r2SCAN run on CsLi2LaAs2 (space group No. 164) finished: theoretical E_gap = 1.28 eV
r2SCAN+D3 run on zirconium nitride iodide (space group No. 166) finished: theoretical E_gap = 0.99 eV